Computed values

Compound; Case; Functional; Remark; NQCC C_Q for ¹⁷O [MHz]
amorphous InGaZnO4 cooled from the melt at 3 K/ps; "O atom (bonded to 1 In and 3 Zn; 3.34 Å from the defect) at an O vacancy holding one H (charge +1; as H on metal; the missing O was bonded to 2 Ga and 1 Zn; nearest metals Ga at 1.8 Å, Ga at 2.0 Å, Zn at 2.7 Å, Zn at 2.9 Å and Zn at 3.2 Å)"; LAK on r2SCAN geometries; "such values missed their lab check; a learned potential made the glass"; 0.87